Formula; Functional; Remark; Diffusion barrier of the Pb_RhV_Rh pair [eV]
lead diffusion in bulk face-centered cubic rhodium; r²SCAN; this method missed its lab check; 1.94